Computed values

The (110) surface of La3GaO in P4/mmm (10.7 Å film) was studied in r2SCAN meta-GGA, where its specific surface energy equals 0.67 J m-2.
Within r2SCAN meta-GGA, the (10-10) surface of trigonal NiPd2Sc3 in P-3m1, trigonal (slab thickness = 11.8 Å) is found to have a specific surface energy of 1.49 J m-2.
Within HSE06 hybrid DFT, the (100) surface of triclinic Ag7Al3 in P-1, triclinic (slab thickness = 7.8 Å) (remark: doubtful: it includes the strain energy of another functional's geometry) is found to have a specific surface energy of 1.00 J m-2.
Within r2SCAN meta-GGA, the (100) surface of MnFe2Ni3 in C2/m (11.1 Å film) is found to have a specific surface energy of 2.27 J m-2.
Within BEEF-vdW, the (010) surface of orthorhombic Al4CuNbRu4 in Amm2, orthorhombic (slab thickness = 8.4 Å) (remark: doubtful: it includes the strain energy of another functional's geometry) is found to have a specific surface energy of 2.10 J m-2.
Within HSE06 hybrid DFT, the (11-20) surface of trigonal Co2Fe3Ni in P3m1, trigonal (slab thickness = 7.3 Å) (remark: not the ground state; doubtful: it includes the strain energy of another functional's geometry) is found to have a specific surface energy of 1.45 J m-2.
The (010) surface of Ca2NiCuSn4 in Amm2 (6.5 Å film) was studied in r2SCAN+rVV10 (remark: doubtful: the cell's symmetry or starting geometry may have kept it from a lower structure), where its specific surface energy equals 0.95 J m-2.
Within HISS, the (010) surface of monoclinic CuInS3Sr in P2_1/m, monoclinic (slab thickness = 7.8 Å) (remark: doubtful: it includes the strain energy of another functional's geometry) is found to have a specific surface energy of 0.42 J m-2.